Simulation summary

Compound & Symmetry & Case & Method & Remark & Computed largest E$_{g}$ near the Fermi energy [eV] & Computed HOMO-LUMO gap [eV] \\
\hline
YSc$_{4}$In$_{3}$N$_{8}$ & P2/m, No. 10 & Lu replacing Sc (site 2 of 2), sublattice concentration 1/12 & B3LYP & - & 2.599 & 2.599 \\
K$_{2}$CdSn & Cmcm, No. 63 & - & hybrid DFT (HSE06) & - & 0.285 & 0.285 \\
Mn4SnO8 & C2/m & P substituting for O (site 2 of 3), 1 in 16 & TASK & not the ground state & 0.352 & 0.352 \\
melilite-type Ba$_{2}$CoSi$_{2}$O$_{7}$ & - & - & DFT-PBEsol & - & 0.553 & 0.553 \\